Simulation summary

[LDA] LaZn (Pm-3m), on the lattice of LaCd: electronic DOS in a window of about ±0.2 eV centered on the Fermi energy = 1.126 states/eV per atom, average Fermi velocity = 3.788 10⁵ m/s
[PET-OMAD-S (machine-learned potential)] Co2Si2Y (I4/mmm, no. 139): bulk modulus K = 149 GPa
[PBE0@PBE] calcium cyanamide (CaCN2) (R-3m, no. 166): theoretical E_gap = 5.60 eV
[PBEsol] AlZr (P4/mmm, no. 123) (remark: doubtful: the cell and its end members may not have kept one structure): mixing energy relative to Zr and Al in the Fm-3m structure = -472.3 meV/atom